DFT results

Task: estimate the HISS result for an O vacancy with added S near the interface of nitrided SiO2 on the polar faces of 4H-SiC (0.9 Å into the amorphous SiO2 from interface 1, the Si face, (0001), of 4H-SiC against nitrided SiO2) (remark: one site in one model; not checked against measurements).
Answer: passivation reaction energy (negative if exothermic) exchanging atoms with orthorhombic S8 (Fermi level at mid-gap of 4H-SiC) -2.17 eV and passivation reaction energy (negative if exothermic) from H2S, releasing H2 (Fermi level at mid-gap of 4H-SiC) -1.67 eV

Task: estimate the HSE06 hybrid DFT result for V_O + S near the interface of a-Al2O3 on a-In3GaZn2O8 (d_int = 0.4 Å (in a-In3GaZn2O8, from interface #1)) (remark: one site in one model; a lower structure may be missing; the passivant doesn't stay bonded at the defect; includes a wider rearrangement of the stack; an unsure charge correction; its depth differs with its charge; not checked against measurements).
Answer: passivation energy E_pass (orthorhombic S8 reference, negative = exothermic) at midgap Fermi level of amorphous In3GaZn2O8 -2.71 eV and passivation reaction energy ΔE (reactant H2S, product H2, negative if exothermic), EF at amorphous In3GaZn2O8 midgap -2.29 eV